formula & system & functional & Hirshfeld charge of the ruthenium atom [e] & Hirshfeld charge of the oxygen atom [e] & Hirshfeld charge q(F) per atom [e] & net Hirshfeld spin population at the Ru site & net Hirshfeld spin population at the O site & Hirshfeld spin population on each F atom \\
\hline
gaseous RuOF4⁺ & doublet, cation of: tetrafluorooxoruthenium & ωB97X-D3(BJ) & 1.27 & 0.05 & -0.08 & 0.69 & -0.10 & 0.10 \\